Simulation summary

In_i in a-SiOCN:H (11% H) (total charge +1, EF halfway between the band edges, sample mean over cells with the metal at each cell's lowest-energy site) was studied in DD-PBE0 on r²SCAN geometries (remark: not checked against measurements; the glass is a bond-switching model), where its dissolution energy with respect to a free In atom equals -1.68 eV.

Within HSE06 on r²SCAN geometries, an extra Al atom in fluorosilicate glass (SiOF) with 7% F (charge +2, Fermi level at mid-gap, mean over cells' lowest sites) (remark: not checked against measurements; the glass is a bond-switching model) is found to have a dissolution energy with respect to a free Al atom of -0.64 eV.

Within optB86b-vdW on r²SCAN geometries, an Au dopant on a W site in WN (Pm3̄m) (chemical-potential range limited by precipitation of the pure elements or by vacancies forming spontaneously, without other compounds as competing phases) (remark: not checked against measurements) is found to have a defect formation energy of dissolved Au, W-rich chemical potentials, bulk Au reference of 5.10 eV and a defect formation energy of dissolved Au, N-rich chemical potentials, bulk Au reference of 4.02 eV.

One H2 molecule in BSG (Si₃₀B₈O₇₂, B:Si = 4:15) (site of lowest insertion energy in one supercell, nearest atom of the unperturbed glass 2.86 Å from its center, tightest contact H–O 2.61 Å) was studied in PBE0-D3(BJ) on r²SCAN+rVV10 geometries (remark: not checked against measurements; the glass is a bond-switching model), where its ΔE_sol (free gas → dissolved state, negative if exothermic) equals -0.13 eV.

One NH3 molecule in amorphous organosilicate dielectric (SiCOH) containing one -CH3 group per silicon atom (simulated as Si₂₂C₂₂O₃₃H₆₆) (most stable location in one simulation box, center-to-nearest-atom distance in undisturbed glass: 2.28 Å, shortest H···H contact: 2.31 Å) was studied in rev-vdW-DF2 on r²SCAN+rVV10 geometries (remark: not checked against measurements; the glass is a bond-switching model), where its ΔE_sol (free gas → dissolved state, negative if exothermic) equals -0.38 eV.

An Al dopant on an Ir site in IrO₂ (P4₂/mnm) was studied in RPBE on r²SCAN geometries (remark: not checked against measurements), where its dissolution energy of Al with elemental bulk Al and Ir as reference states equals -5.40 eV.

Within DD-PBE0 on r²SCAN geometries, a single Ga interstitial in bond-switching amorphous SiO₂ of ordinary density (total charge +3, EF halfway between the band edges, sample mean over cells with the metal at each cell's lowest-energy site) (remark: not checked against measurements; the glass is a bond-switching model) is found to have a dissolution energy with respect to a free Ga atom of 2.40 eV.

Within PBEsol on r²SCAN geometries, a Mn dopant on a Ta site in Ta₂N (P3̄1m) (remark: not checked against measurements) is found to have a dissolution energy of Mn with elemental bulk Mn and Ta as reference states of 1.74 eV.

Within r2SCAN, a Ta dopant on a Mo site in Mo₂N (I4₁/amd) (remark: not checked against measurements; the host's order may not be its lowest; the perfect host can distort, which makes this less sure) is found to have a dissolution energy of Ta with elemental bulk Ta and Mo as reference states of -1.19 eV.

Within PBEsol on r²SCAN geometries, copper interstitial in hydrogenated silicon nitride glass (SiN:H), 20 at.% hydrogen (defect charge 0, energetically preferred site of each cell, arithmetic mean over cells) (remark: not checked against measurements; the glass is a bond-switching model; the glass settled further in some cells; the guest binds to a flaw of the glass in some cells) is found to have a solution energy referenced to bulk Cu of 2.06 eV and a dissolution energy with respect to a free Cu atom of -2.02 eV.

Interstitial F in Ni₃Al (Pm3̄m) (F absorbed from F₂ gas into its preferred site, coordinated to 1 Al and 3 Ni) was studied in r2SCAN (remark: not checked against measurements; run without spin, though r2SCAN would give the crystal moments), where its solution energy without ZPE correction equals 0.75 eV and its E_sol (with ZPE) equals 0.80 eV.

One CO2 molecule in SiN:H (amorphous, H content 20 at.%, model Si₄₄N₆₂H₂₆) (site of lowest insertion energy in one supercell, nearest atom of the unperturbed glass 2.11 Å from its center, tightest contact O–H 2.07 Å) was studied in rev-vdW-DF2 on r²SCAN+rVV10 geometries (remark: not checked against measurements; the glass is a bond-switching model; for the intact gas, which may also react with the glass), where its ΔE_sol (free gas → dissolved state, negative if exothermic) equals -0.06 eV.

an extra Ga atom in methyl-doped organosilicate glass (SiCOH) at one CH3 to three Si (total charge +2, EF halfway between the band edges, sample mean over cells with the metal at each cell's lowest-energy site) was studied in DD-PBE0 on r²SCAN geometries (remark: not checked against measurements; the glass is a bond-switching model), where its dissolution energy with respect to a free Ga atom equals 0.91 eV.

Within DD-PBE0 on r²SCAN geometries, an extra Co atom in borosilicate glass with four B to 15 Si (charge +1, Fermi level at mid-gap, mean over cells' lowest sites) (remark: not checked against measurements; the glass is a bond-switching model) is found to have a dissolution energy with respect to a free Co atom of -1.72 eV.

Within r²SCAN+rVV10 on rescaled r²SCAN geometries, F at a vacancy trap on the Zr sublattice of ZrN (Fm3̄m) (F coordinated by 3 Zr and 4 N, vacancy formation energy included, F referenced to F₂ gas and removed Zr to elemental Zr) (remark: not checked against measurements) is found to have a solution energy without ZPE correction of 0.99 eV and an energy of solution corrected for zero-point vibrations using r2SCAN frequencies of 1.03 eV.

Within r²SCAN on r²SCAN+rVV10 geometries, one Ne atom in amorphous SiO₂ (low density) (site of lowest insertion energy in one supercell, nearest atom of the unperturbed glass 3.05 Å from its center, tightest contact Ne–O 3.06 Å) (remark: not checked against measurements; the glass is a bond-switching model) is found to have a ΔE_sol (free gas → dissolved state, negative if exothermic) of -0.05 eV.

Within HSE06 on r²SCAN geometries, an extra Tl atom in amorphous InGaZnO4 (charge +3, Fermi level at mid-gap, mean over cells' lowest sites) (remark: not checked against measurements; a learned potential made the glass) is found to have a dissolution energy with respect to a free Tl atom of -2.83 eV.

Within r2SCAN, a Li dopant on an Al site in CuAl₂ (I4/mcm) (chemical-potential range limited by precipitation of the pure elements or by vacancies forming spontaneously, without other compounds as competing phases) (remark: not checked against measurements) is found to have a defect formation energy of dissolved Li, Cu-rich chemical potentials, bulk Li reference of -0.20 eV and a defect formation energy of dissolved Li, Al-rich chemical potentials, bulk Li reference of 0.04 eV.

Within PBE0-D3(BJ) on r²SCAN+rVV10 geometries, one H2 molecule in a-SiCN:H with 39 at.% H (modeled as Si₃₆N₂₂C₂₈H₅₄) (most stable location in one simulation box, center-to-nearest-atom distance in undisturbed glass: 2.61 Å, shortest H···H contact: 2.62 Å) (remark: not checked against measurements; the glass is a bond-switching model) is found to have a ΔE_sol (free gas → dissolved state, negative if exothermic) of -0.13 eV.

An Ag dopant on a Si site in CoSi₂ (Fm3̄m) was studied in RPBE on r²SCAN geometries (remark: not checked against measurements), where its dissolution energy of Ag with elemental bulk Ag and Si as reference states equals 2.50 eV.

One H2 molecule in amorphous SiO₂ with one OH group per six Si atoms (Si₃₆O₇₅H₆ model) (site of lowest insertion energy in one supercell, nearest atom of the unperturbed glass 3.14 Å from its center, tightest contact H–O 2.93 Å) was studied in rev-vdW-DF2 on r²SCAN+rVV10 geometries (remark: not checked against measurements; the glass is a bond-switching model), where its ΔE_sol (free gas → dissolved state, negative if exothermic) equals -0.14 eV.

an extra Cu atom in organosilicate glass (SiCOH) with one methyl group to each Si (charge -1, Fermi level at mid-gap, mean over cells' lowest sites) was studied in DD-PBE0 on r²SCAN geometries (remark: not checked against measurements; the glass is a bond-switching model), where its dissolution energy with respect to a free Cu atom equals 1.54 eV.

Within r²SCAN on r²SCAN+rVV10 geometries, one triplet O2 molecule in organosilicate glass (SiCOH) in porous form (methyl:Si = 2:3, cell formula Si₂₇C₁₈O₄₅H₅₄) (site of lowest insertion energy in one supercell, nearest atom of the unperturbed glass 3.1 Å from its center, tightest contact O–H 2.83 Å) (remark: not checked against measurements; the glass is a bond-switching model; the search can miss sites where the gas takes an electron or reacts) is found to have a ΔE_sol (free gas → dissolved state, negative if exothermic) of -0.09 eV.

Within r2SCAN, Ag on Sc's site in Al3Sc (Pm-3m) (rich limits set by the pure elements or spontaneous vacancies, ignoring other compounds) (remark: not checked against measurements) is found to have a defect formation energy of dissolved Ag, Al-rich chemical potentials, bulk Ag reference of 1.05 eV and a defect formation energy of dissolved Ag, Sc-rich chemical potentials, bulk Ag reference of 3.02 eV.